Computed values

NiFeMn (#156), uniaxially strained by -1.5% along [0001]
functional: DFT (PBE)
volume: 10.5 Å³ per atom

HgCdSSe (#160), uniaxially strained by -1.5% along [0001]
functional: MACE-MPA-0 (machine-learned potential)
volume: 28.5 Å³ per atom